Simulation summary

Crystal; Theory; Remark; Result
TaB₂/3C-SiC(001) interface; r²SCAN; -; interface energy per unit area 1.14 J/m²
Tl(0001) on Si3N4(0001) (β-silicon nitride structure); r2SCAN+rVV10 with HSE06 band edges; -; n-type barrier height 3.68 eV
I4/mmm WSi2(001) on I4/mmm Ba4Sb2O(001); r2SCAN+rVV10 with HSE06 band edges; this method failed a lab check: a barrier's change between two metals on one substrate; "n-type barrier height 0.30 eV; p-type barrier height 0.66 eV"
Cmce P(010) on P21/c ZrO2(11-1); r2SCAN+rVV10; -; "ideal work of separation 0.38 J/m²; closest atomic contact across the interface 2.62 Å; interface dipole potential 0.06 eV"
MoSi₂/AlN(0001̄) interface; r2SCAN with HSE06 band edges; this method failed its lab check; "n-type barrier height 2.17 eV; p-type barrier height 3.43 eV"
cubic CdS(110) on top of monoclinic Cu₂SiS₃(010); r2SCAN+rVV10; -; "ideal work of separation 0.49 J/m²; closest atomic contact across the interface 2.22 Å; interface dipole potential -0.48 eV"
I4/mmm Ca4Bi2O(001) on P3121 GeO2(10-11); r2SCAN+rVV10 with HSE06 band edges; -; "hole barrier from the film into the substrate 4.36 eV; electron barrier from the substrate into the film -0.15 eV"
hexagonal AuSn(101̄1) deposited on tetragonal BaHfN₂(001); r2SCAN+rVV10 with HSE06 band edges; this method failed a lab check: a barrier's change between two metals on one substrate; "n-type barrier height 1.37 eV; p-type barrier height 0.77 eV"